## ScHfN2 [#129], 4/4 superlattice
DFT (LDA) results
calculated band gap: 0.0 eV

## carbon (C), ultrathin sheet
rSCAN results
remark: doubtful
work function: 4.4 eV

## tin disulfide (SnS2), ultrathin sheet, bilayer, parallel stacking, S over S
PBE+D3(BJ) results
lattice constant a: 3.660 Å
mean distance to the nearest neighbour: 2.584 Å
height between the outermost atoms: 9.560 Å
spacing of the two layers' centres: 6.585 Å

## MoWGe2Si2 [Amm2], 1 + 1 superlattice
DFT-PBEsol results
density: 9.444 g/cm³
mean distance to the nearest neighbour: 2.621 Å
lattice constant a: 4.598 Å
lattice constant b: 4.597 Å
lattice constant c: 8.006 Å
mean distance from Mo to its 10 nearest neighbours: 2.655 Å

## Al2SbAs [P-4m2], 1 + 1 superlattice
DFT-PBE results
mean electron effective mass: 0.11 electron masses

## PtSSe, ultrathin sheet, double layer, interlayer rotation 180°, S at the Pt top site
DFT-HSE06 results
remark: doubtful
ionization potential: 5.3 eV

## Al2Ti4CN [#164], 1/1 superlattice
MACE-MPA-0 (machine-learned potential) results
volume: 14 Å³ per atom

## Ge2Sb2S5, sheet, two layers, parallel, S over Sb
rev-vdW-DF2 results
binding energy of the two layers: 0.286 J/m²

## CoFeBeSi [#216]
revPBE results
remark: doubtful
density of states within about 0.4 eV of the Fermi level: 0.529 states/eV per atom

## dhcp gold
DFT-PBE results
remark: doubtful
density of states within about 0.4 eV of the Fermi level: 0.286 states/eV per atom

## Sb2SeTe2, ultrathin sheet, two monolayers in the same orientation, tellurium above antimony
PBE+D3(BJ) results
remark: doubtful
ionization potential: 5.3 eV

## VWS2Te2 [#156]
DFT (LDA) results
volume: 20 Å³ per atom

## paraelectric antimony sulfoiodide [#62]
rev-vdW-DF2 results
calculated band gap: 1.5 eV
measured: optical gap 1.95 eV (paraelectric, 300 K, optical absorption edge)

## WMoNi6 [P-6m2]
DFT (LDA) results
density of states within about 0.4 eV of the Fermi level: 0.948 states/eV per atom

## titanium diselenide (TiSe2), ultrathin sheet, two monolayers in the same orientation, selenium above titanium
DFT (LDA) results
work function: 5.6 eV

## Ag2InSn [P2/c], 4 + 4 superlattice
DFT-PBEsol results
density: 9.065 g/cm³
mean distance to the nearest neighbour: 2.909 Å
lattice constant a: 4.860 Å
lattice constant b: 13.02 Å
lattice constant c: 5.633 Å
β of the conventional cell: 112.6 °

## BaAs2 [#191]
DFT (LDA) results
density of states within about 0.4 eV of the Fermi level: 0.468 states/eV per atom

## ZrAsBr, sheet, two layers, parallel, As over Br
PBE+D3(BJ) results
binding energy of the two layers: 0.260 J/m²

## In2Al2As2BiSb [#25], 1/1 superlattice
PET-OMAD-S (machine-learned potential) results
formation energy: -0.1 eV per atom

## tantalum disulfide (TaS2), ultrathin sheet, bilayer, parallel stacking, S over S
PBE+D3(BJ) results
density of states within about 0.2 eV of the Fermi level: 0.488 states/eV per atom
binding energy of the two layers: 0.382 J/m²

## SnZrSrBaO6 [#99], 1/1 superlattice
MACE-MPA-0+D3(BJ) (machine-learned potential) results
bulk modulus: 146 GPa

## ordered ZnSe0.5Te0.5 [#156]
DFT-PBEsol results
bulk modulus: 56 GPa

## InScO3 [#194]
DFT-PBE results
remark: doubtful: it includes the strain energy of another functional's geometry
formation energy: -2.5 eV per atom

## Zn2HgCdSe4 [#156], 2/2 superlattice
Stillinger-Weber (force field) results
volume: 25 Å³ per atom